Calculated properties

| Formula | Space group | Method | Mean electron mass [electron masses] |
|---|---|---|---|
| Zn5Se3Te2 | Imm2, #44 | DFT-HSE06 | 0.12 |